With vdW-DF-cx, we obtain for Mg2HfO4 (Pbam, no. 55) (remark: doubtful: it includes the strain energy of another functional's geometry) a formation energy from the elements of -3.18 eV/atom. Calculations on Ba3Al2 (P-3m1) with PET-OMAD-S (machine-learned potential) yield a formation energy from the elements of -0.01 eV/atom. Calculations on CrCuSi2Te6 (R3) with HSE06+D3(BJ) yield a formation energy from the elements of -0.17 eV/atom. With SOGGA, we obtain for LiLu2NbO6 (R3) (remark: doubtful: it includes the strain energy of another functional's geometry) a formation energy from the elements of -3.05 eV/atom.